{"compound": "rhombohedral Ga4AlP5", "space_group": "R3m, no. 160", "system": "[11-20]–[1-100] shear strain: +6.75%", "method": "LAK", "CBM effective mass [mₑ]": 0.39}